{"formula": "cubic Si3Sb4", "sg": "Fd-3m", "xc": "DFT (PBE)", "remark": "doubtful", "near-Fermi-level density of states (DOS, window half-width ≈ 0.4 eV) [states/eV per atom]": 0.587}